{"formula": "Cd2Zn4S5Se", "sg": "Cm", "case": "neutral zinc antisite on the cadmium site (next to 4 S), 36-atom supercell, referenced to the pure elements", "xc": "r²SCAN+D4+SOC", "remark": "doubtful: it includes the strain energy of another functional's geometry", "energy of formation [eV]": -0.3}
{"formula": "SnSi6C", "sg": "P3m1", "case": "neutral carbon antisite on the silicon site (site 2 of 6), 32-atom supercell, referenced to the pure elements", "xc": "LAK", "remark": "doubtful: it includes the strain energy of another functional's geometry", "energy of formation [eV]": 1.3}
{"formula": "SnSi4C3Ge2", "sg": "P3m1", "case": "neutral silicon antisite on the carbon site (next to 3 Si and 1 Sn), 30-atom supercell, referenced to the pure elements", "xc": "PET-OMAD-S (machine-learned potential)", "energy of formation [eV]": -0.9}
{"formula": "BeCd3S2Te2", "sg": "R3m", "case": "neutral cadmium antisite on the sulfur site (next to 1 Be), 32-atom supercell, referenced to the pure elements", "xc": "DFT-PBEsol", "energy of formation [eV]": 3.9}